4H-SiC [P6$_3$mc, hexagonal], silicon-site molybdenum, 4H polytype, charge 0, spin 1, on the quasi-cubic site of Si, about C3v symmetry, nucleus: C with 4 Si at 1.87 to 1.90 Å, 4.76 Å from the atom with the most spin, mean of 6 alike / DD-PBE0 on HSE06 geometries / isotropic ¹³C hyperfine coupling constant: 1.43 MHz / b(¹³C) (where A∥ = a + 2b): 0.18 MHz / spin density integrated over the atom's Voronoi cell: 0.002 electrons
cubic diamond (C), pair made of substitutional nitrogen and substitutional beryllium, charge +1, spin 1, about C3v symmetry, nucleus: C with 3 C at 1.49 to 1.51 Å and 1 Be at 1.71 Å, with the most spin, mean of 3 alike / PBEsol on HSE06 geometries / isotropic ¹³C hyperfine coupling constant: 16.1 MHz / b(¹³C) (where A∥ = a + 2b): 12.1 MHz / spin density integrated over the atom's Voronoi cell: 0.203 electrons